Compound & Space group & System & Method & Result \\
\hline
monoclinic RhCu2 & #12 & - & PBEsol+DMFT & largest lasting moment of a d shell in the paramagnet 0.215 μB; largest instantaneous moment of a d shell 1.175 μB; mass enhancement of the quasiparticles 1.220 \\
rock-salt indium(III) phosphide & - & under biaxial strain of -1% in the (110) plane & SCAN & density of states within about 0.2 eV of the Fermi level 0.499 states/eV per atom; mean Fermi velocity 7.240 10⁵ m/s \\